With Boltzmann equation in r2SCAN, we obtain for rhombohedral BeAl3As3Te in R3m (temperature: 300) a mean lattice thermal conductivity in r2SCAN at 300 K of 51.8 W/(m K), a lattice thermal conductivity in its worst direction at 300 K by the Boltzmann equation in r2SCAN of 40.17 W/(m K), a ratio of the best direction's lattice thermal conductivity to the worst's at 300 K by the Boltzmann equation in r2SCAN of 1.43, a mean width of the phonons, as a share of their frequency, at 300 K by the Boltzmann equation in r2SCAN of 0.30 % and a share of the lattice thermal conductivity that is tunnelling between modes at 300 K by the Boltzmann equation in r2SCAN of 0.48 %.

With r2SCAN+rVV10, we obtain for HgTe2 in P-421m a density of 7.51 g/cm³, an energy above competing phases of 22 meV/atom and a cohesive energy of 2.00 eV/atom.